DFT results

According to revPBE+D3(BJ), a (111)-oriented surface of L12 NaPb3 (14.0 Å film) has a theoretical band gap of 0.0 eV. As measured, bulk NaPb3 (cubic, Pm-3m) has a band gap of 0 eV (a metal, no gap).
At the PW91 level, ordered Ti0.5Zr0.5C (No. 123) shows a theoretical band gap of 0.0 eV.